Computed values

| formula | symmetry | system | method | remark | result |
|---|---|---|---|---|---|
| pre-reactive complex in the gas-phase reaction of HfF₄ with (CH₃)₂NNH₂ forming Hf(CH₃N(CH₃)NH)F₃ and HF | - | singlet spin state | PW6B95-D3(BJ)//ωB97X-D3(BJ) | not checked against measurements | ΔH(298 K) relative to separated reactants -113.2 kJ mol⁻¹ |
| INT1 for F⁻-mediated Al–N bond cleavage in Al(NH₂)₂(NH₃)–NHAl(NH₂)₂(NH₃) (AlN cluster model) in water | - | 3 further explicit waters, etchant at 1 mol/L, a path on which the metal first binds the new group; at this point: with the bond whole and a new group other than water on the metal | B3LYP-D4/C-PCM | - | length of the Al–N bond to the leaving group 1.950 Å; interatomic distance between Al and F in the new bond 1.849 Å; ∠(new ligand–central atom–leaving group) 90 deg |
| bare θ-TaN(0001), ending in Ta | - | ordered monolayer of the phosphonic acid C6H7O3P (R-PO(OH)2 → RPO3H* + ½ H2, R = phenyl) | optB88-vdW on rev-vdW-DF2 geometries | not checked against measurements; the uncoated surface has a lower, rebuilt form; a small difference, which magnifies errors; at one density or more, a packing with broken molecules is lower, so the layer may not last; at one density or more, not every molecule is bonded to the surface; at one density or more, a ring has leant over, and binds through its carbons; at one density or more, a proton has passed between the heads, so the equation gives their average form | reaction energy per additional molecule as coverage goes from 3.84 to 4.48 nm⁻² (negative if favourable) -3.8 eV |
| TS2 of the aqueous Si(GeH₃)₃-GeH₃ + H2O reaction assisted by NH₃ (Si–Ge cleavage, cluster model of SiGe) | - | 3 further explicit waters, etchant at 1 mol/L, associative path; at this point: Si-Ge breaks | ωB97M-V/SMD//B3LYP-D4 | - | Wiberg bond index of the Si–Ge bond to the leaving group 0.50; intrinsic atomic orbital partial charge on the central silicon atom 0.54 e; IAO atomic charge on the departing Ge atom -0.15 e |
| amorphous In-Ga-Zn oxide (In:Ga:Zn = 1:4:1) | - | O atom (bonded to 1 In and 2 Ga; 3.26 Å from the defect) at interstitial H (charge -1; as a hydroxyl; nearest metals Ga at 2.4 Å, Zn at 2.4 Å, Ga at 2.5 Å, Ga at 2.5 Å and In at 2.8 Å) | LAK on r²SCAN geometries | such values missed their lab check; a learned potential made the glass; metals trap two of the electrons, and in HSE06 such forms are almost never as stable as charge +1 | ¹⁷O quadrupolar coupling constant C_Q 3.95 MHz |
| hydroxylated monoclinic HfO2(-111), with 2.3 terminal OH, 2.3 bridging OH and 2.3 H2O per nm² | - | reaction O-H* + ZrCp(NMe2)3 → O-Zr(C5H5)(NMe2)2* + HNMe2 (first ligand exchange), 1.31 nm² cell | RPBE//r²SCAN+rVV10 | r2SCAN+rVV10 missed its lab check on barriers; includes a rearrangement after desorption | overall activation energy, largest rise from any state to a later one, with desorption included 0.98 eV |
| gas-phase GeH₄ activation by MoCl₄ through oxidative addition to yield MoH(GeH₃)Cl₄ | - | - | r²SCAN-D4//ωB97X-D3(BJ) | the same calculation in ωB97M-V missed its lab check on activation energies; part of the path wasn't followed, so the barrier may be higher | Δ‡H at 298 K referenced to the separated reactants (singlet reaction path) 113.6 kJ mol⁻¹ |
| S-covered Mo(211) at a coverage of 8.3 S atoms/nm², starting from the clean surface | - | reaction 1/2 S2(g) → S(surface), surface unit cell of 0.97 nm² | rev-vdW-DF2//r²SCAN+rVV10 | r2SCAN+rVV10 missed its lab check; a rebuilt layer, which a real surface needn't reach; r2SCAN+rVV10's magnetism here may be an artefact | avg. reaction energy, zero to current coverage -3.34 eV; mean energy change of the reaction on going from 6.2 nm⁻² to this coverage -2.78 eV |
| hexagonal Pd₂Si | P6̄2m | molybdenum diffusing by the vacancy mechanism, substitutional on the Pd site, paired with a Pd vacancy, chemical potentials limited by the elemental phases or spontaneous vacancy formation, competing compounds neglected | RPBE on r²SCAN geometries | the same calculation in r2SCAN missed its lab check; diffusion in real samples may be far faster | Ea for diffusion, equilibrium cv, Pd-rich 2.62 eV; Ea for diffusion, equilibrium cv, Si-rich 1.63 eV |
| monoclinic ZrO₂(001) hydroxylated to 7.5 bridging OH/nm² | - | reaction O-H* + ZnEt2 → O-ZnEt* + C2H6 (first ligand exchange), 1.07 nm² surface cell | transition-state theory on rev-vdW-DF2//r²SCAN+rVV10 | r2SCAN+rVV10 missed its lab check on barriers | base-10 logarithm of the forward reaction rate constant (s⁻¹) from the adsorbed complex at 100 °C 6.8; base-10 logarithm of the forward reaction rate constant (s⁻¹) from the adsorbed complex at 200 °C 8.0; base-10 logarithm of the forward reaction rate constant (s⁻¹) from the adsorbed complex at 300 °C 8.8; base-10 logarithm of the forward reaction rate constant (s⁻¹) from the adsorbed complex at 400 °C 9.3 |
| zinc-blende GaAs | F-43m | Be on Ga's site, charge -1, atom: Ga with 4 As at 2.45 to 2.47 Å, 3.9 Å from the defect | r²SCAN ΔSCF | such values missed their lab check, which had only other elements; one k-point can split like atoms by about 0.3 eV | change in gallium 2p binding energy from its perfect-crystal value -0.27 eV; initial-state Ga 2p binding-energy shift with respect to the pristine crystal -0.27 eV; final-state relaxation contribution to the Ga 2p BE shift from the perfect-lattice value 0.00 eV |
| amorphous mixed oxide of indium, gallium and zinc in the atomic proportions 5:1:6 | - | O atom (bonded to 1 In and 2 Zn; 3.99 Å from the defect) at interstitial H (charge +1; as a hydroxyl; nearest metals Zn at 2.2 Å, In at 2.5 Å, Zn at 2.5 Å, In at 2.5 Å and In at 2.6 Å) | HSE06 on r²SCAN geometries | such values missed their lab check; a learned potential made the glass | ¹⁷O quadrupolar coupling constant C_Q -3.62 MHz |
| amorphous mixed oxide of indium, gallium and zinc in the atomic proportions 1:1:4 | - | In atom (with a share of the trapped electrons; neighbours O at 2.06, 2.09 and 2.13 Å; nearest metal Zn at 2.72 Å; 1.82 Å from the defect) at an O vacancy holding one H (charge -1; as H on metal; the missing O was bonded to 1 In and 2 Zn; nearest metals Zn at 1.6 Å, Zn at 1.8 Å, In at 1.8 Å, Zn at 2.8 Å and In at 2.9 Å) | LAK on r²SCAN geometries | such values missed their lab check, which had only other elements; a learned potential made the glass; metals trap two of the electrons, and in HSE06 such forms are almost never as stable as charge +1 | ¹¹⁵In quadrupolar coupling constant C_Q -194 MHz; EFG asymmetry parameter η 0.67 |
| Si | - | substitutional tellurium impurity adjacent to a substitutional antimony impurity, spin state with total moment 1 μB for defect charge +2 and 0 μB for defect charge +1 | HSE06 | it has rearranged away from the named sites; the pair isn't bound at some charges; such values missed their lab check | energy released on relaxing charge state +2 from the equilibrium geometry of charge state +1 to its own 0.54 eV; energy released on relaxing charge state +1 from the equilibrium geometry of charge state +2 to its own 0.31 eV |
| β-Si₃N₄ | P6₃/m | nitrogen vacancy defect adjacent to silicon-site carbon, N site with 3 Si ligands, mean bond length 1.74 Å, net spin moment 1 μB when the charge is -2 and 0 μB when it is -3, metastable geometry at charge -2 | DD-r²SCAN | it has rearranged away from the named sites; the same atoms are lower as another defect | ΔQ in the one-dimensional configuration coordinate diagram (-2/-3) 1.73 amu^½ Å; ΔR_max between charge states -2 and -3 0.26 Å |
| orthorhombic MoN | Pnma | tin diffusing by the vacancy mechanism, Mo-site substitution plus Mo vacancy, b < c < a cell convention | r2SCAN | not checked against measurements; the perfect host can distort, which makes this less sure; a structure wasn't relaxed in its final electronic state | solute–vacancy binding energy (positive = attractive) 1.14 eV |
| InGaZnO₄ in the amorphous state | - | Ga atom (with a share of the trapped electrons; neighbours O at 1.92, 1.93 and 1.97 Å; nearest metal Zn at 2.63 Å; 1.55 Å from the defect) at an O vacancy holding one H (charge -1; as H on metal; the missing O was bonded to 1 In, 2 Ga and 1 Zn; nearest metals Ga at 1.5 Å, Zn at 1.7 Å, In at 2.4 Å, Ga at 2.5 Å and Ga at 2.9 Å) | r2SCAN | a learned potential made the glass; it may ionize in a larger cell; metals trap two of the electrons, and in HSE06 such forms are almost never as stable as charge +1 | s-electron gain inside the atomic sphere vs. the same atom with no defect 0.19 |
| gaseous RhCp(N2) | - | name: (cyclopentadienyl)(dinitrogen)rhodium | binary-encounter-Bethe (BEB) theory on G0W0 levels//ωB97X-D3(BJ) | not checked against measurements; a ground state's spin is unsure | Maxwellian electron-impact ionization rate coefficient at Te = 2 eV 1.7e-15 m³/s; Maxwellian electron-impact ionization rate coefficient at Te = 3 eV 9.2e-15 m³/s; Maxwellian electron-impact ionization rate coefficient at Te = 5 eV 4.3e-14 m³/s; Maxwellian electron-impact ionization rate coefficient at Te = 10 eV 1.8e-13 m³/s |
| GaAs (F-43m) with F on 6.25% of the As sites (1.4×10²¹ cm⁻³) | - | ordered neutral dopants, lattice constants fixed at pristine r2SCAN values, dopant site symmetry mm2, SOC neglected | r2SCAN | not checked against measurements; the host is distorted throughout the cell | ΔE of the lowest split CBM level (doped minus undoped) -2.124 eV; spectral weight of the lowest level formed by splitting of the conduction band edge Ec 8 %; change in energy on doping of the second-lowest level arising from the conduction band edge splitting 0.213 eV; CB-edge spectral weight in the 2nd-lowest split level 56 %; doping-induced conduction band edge shift ΔEc for the third split level from the bottom 0.709 eV; weight of the third-lowest level split from the CBM 11 % |
| ferroelectric NbLiO₃ | R3c | niobium-site boron | DD-RSH-CAM | - | lowest stable charge state q -2 e |
| HfZrO4 | Pc | Mn on Hf's site, polar orthorhombic phase, Hf and Zr in alternate (001) planes, charge -1, spin 2, about C1 symmetry, nucleus: O with 2 Zr at 1.97 to 2.09 Å and 1 Mn at 2.12 Å, 2.12 Å from the atom with the most spin | PBEsol on HSE06 geometries | - | ¹⁷O Fermi contact term -13.3 MHz; ¹⁷O dipolar hyperfine coupling T (A∥ = a_iso + 2T) -2.70 MHz; CQ(¹⁷O) 1.21 MHz; net unpaired spin inside the atomic Voronoi polyhedron 0.095 electrons |
| amorphous Si₂₈B₂₄N₅₄C₈H₁₀ cell representing SiBCN with 8 at.% H | - | reaction Si-N + HBr → Si-Br + H-N of one molecule with one Si-N bond, one representative reaction site, r(Si–N) = 1.69 Å, first shell of attacked Si: 3 N + 1 C, of leaving N: 1 H + 2 Si, at 110° and 123° from the N–Si bond | r²SCAN on r²SCAN+rVV10 geometries | the same calculation in r2SCAN+rVV10 missed its lab check on reaction energies; the glass is a bond-switching model; other bonds change too; this glass's gap and easiest reactions may be those of defects; the molecule splits at another bond first | overall reaction energy from the free gas molecule and guest-free glass to the product (negative if downhill) 3.82 eV |
| gaseous SbH | - | name: antimony monohydride | binary-encounter-Bethe (BEB) theory on G0W0 levels//ωB97X-D3(BJ) | not checked against measurements | Maxwellian electron-impact ionization rate coefficient at Te = 2 eV 5.1e-16 m³/s; Maxwellian electron-impact ionization rate coefficient at Te = 3 eV 3.1e-15 m³/s; Maxwellian electron-impact ionization rate coefficient at Te = 5 eV 1.5e-14 m³/s; Maxwellian electron-impact ionization rate coefficient at Te = 10 eV 5.9e-14 m³/s |
| ordered inverse spinel SnZn₂O₄ | P4₁22 | zinc-site tungsten, 4a site, CN = 6 (O), d_avg = 2.13 Å | DD-RSH-CAM | this charge state isn't settled | minimum W–O interatomic distance in charge state +4 1.80 Å; W off-site displacement, q = +4 0.08 Å; minimum W–O interatomic distance in charge state +3 1.90 Å; W off-site displacement, q = +3 0.00 Å; minimum W–O interatomic distance in charge state +2 1.97 Å; W off-site displacement, q = +2 0.05 Å |
| amorphous SiO2 with 4.1 OH per nm² | - | band of the Si-O stretch of OH bonded to Si (mixed with the antisymmetric Si-O stretch of O bonded to two Si; the lower in wavenumber of 2 such; one mode per cell) at the reacting site after the step O-H* + O-Si(nPr)Cl2* → (O)2Si(nPr)Cl* + HCl (earlier: Si(nPr)Cl3 binds at O-H and loses Cl as HCl), 1.5 nm² cell | rev-vdW-DF2 | such values missed their lab check in r2SCAN+rVV10; one small patch, and a learned potential made the glass; the product may have lower forms | band position (harmonic approximation) 950 cm-1 |
| cubic Cu | Fm3̄m | (100) cleavage with Be replacing Cu atoms at the fracture plane, Be coverage 3.92 atoms nm⁻² or 1 per 4 primitive 1×1 cells, no net cell charge, cleavage through a 1.79 Å interlayer gap | r²SCAN+rVV10 on r²SCAN geometries | not checked against measurements | W_sep(with Be) − W_sep(pure) per Be atom for rigid cleavage 0.12 eV; ideal cleavage strength (rigid separation, estimated at the opening where the r2SCAN stress peaks) 25.4 GPa; peak traction change Δσ_max/σ_max,0 relative to the pure crystal (estimated at the r²SCAN peak opening) 0.7 % |
| grain-boundary diffusion of Ga along the (112̄1)[11̄00] symmetric tilt boundary of hcp Ru | - | - | r2SCAN | this method missed its lab check | sum of migration energy along [11̄00] and any defect formation energy 3.15 eV; sum of migration energy along [112̄6̄] and any defect formation energy 3.17 eV; minimum activation energy over directions, referenced to bulk diffusion -1.51 eV; minimum Qgb plus segregation energy, relative to lattice diffusion -2.13 eV |
| conversion of adsorbed W(CH₃)₆ and adsorbed hydrogen into adsorbed W(CH₃)₅ and adsorbed CH₄ on W(110) | - | - | rev-vdW-DF2 | this method puts whole depositions too far uphill | ΔE of reaction with adsorbates at infinite separation -3.40 eV |
| N_O with added H near the a-Al₂O₃/a-In₃GaZn₂O₈ interface | - | within non-crystalline In₃GaZn₂O₈, 6.9 Å from interface no. 1 | TASK | one site in one model; a metastable level in HSE06; the glass itself may hold the carrier; includes a wider rearrangement of the stack; an unsure charge correction; its depth differs with its charge; the same calculation in HSE06 missed its lab check | (+5/+4) charge transition level above the a-In₃GaZn₂O₈ VBM 1.54 eV |
| a-In-Ga-O (cation ratio In:Ga = 1:2) | - | Ga atom (neighbours O at 1.86, 1.88, 1.89 and 2.05 Å; H at 1.70 Å; nearest metal Ga at 2.78 Å; 1.7 Å from the defect) at an O vacancy holding one H (charge +1; as H on metal; the missing O was bonded to 1 In and 3 Ga; nearest metals Ga at 1.9 Å, Ga at 1.9 Å, Ga at 2.2 Å, In at 2.3 Å and Ga at 3.4 Å) | r2SCAN | such values missed their lab check; a learned potential made the glass | C_Q(⁷¹Ga) -21.3 MHz; EFG asymmetry parameter η 0.31 |
| cubic Ir | Fm3̄m | Cu impurity on the (111) surface, unreconstructed vicinal (332) surface, close-packed B-type steps (triangular microfacet), terrace width 12.5 Å, one Cu atom per 8.1 Å of step length | PBEsol | the same calculation in r2SCAN+rVV10 missed its lab check | step binding energy (most stable step site vs. most stable terrace site, positive if the step is favored) 0.51 eV; change in step formation energy per unit length when Cu moves from a terrace site to a step site -62 meV/Å; log₁₀(θ_step/θ_terrace) for the most favorable step and terrace sites in the dilute Boltzmann limit at 25 °C 8.6; log₁₀(θ_step/θ_terrace) for the most favorable step and terrace sites in the dilute Boltzmann limit at 200 °C 5.4; log₁₀(θ_step/θ_terrace) for the most favorable step and terrace sites in the dilute Boltzmann limit at 400 °C 3.8 |
| a Ga dangling bond (backed by two Sb and one O) near the interface of Al2O3 on Ga-terminated GaSb(001) | - | 0.2 Å into the GaSb from interface 1, the upper cation-terminated (001) face of GaSb against Al2O3, total charge 0, reaction: Ga• + H2O → Ga-OH + H | r²SCAN+rVV10 | one path at one site in one model; the released atom ends up bonded, not free; the reactants have a lower arrangement; not checked against measurements | initial-state energy on the reaction path, measured from the bare neutral dangling bond and isolated H₂O -0.14 eV |